Calculated properties

## P-3m1 BaMg2Sb2(10-11) on top of P6_3mc BeO(11-20)
r2SCAN+rVV10 results
work of separation: 0.35 J/m2
minimum atom–atom distance between film and substrate: 2.25 Å
interface dipole Δ: 0.41 eV

## R-3c Ga2O3(0001) on top of Fm-3m GeTe(111)
r2SCAN+rVV10 results
work of separation: 0.82 J/m2
minimum atom–atom distance between film and substrate: 1.92 Å
interface dipole Δ: -0.84 eV

## I4/mmm Cs2HgO2(101) on top of Pnnm In4Se3(010)
r2SCAN+rVV10 results
work of separation: 0.44 J/m2
minimum atom–atom distance between film and substrate: 2.16 Å
interface dipole Δ: -2.80 eV

## film of Ta(110) on polar orthorhombic hafnia-type HfO2(100)
r2SCAN+rVV10 results
remark: this method failed a lab check: a work of adhesion's change between two substrates
work of separation: 2.56 J/m2
Wad (capped at 2γ_metal): 2.56 J/m2
wetting angle θ: 96 °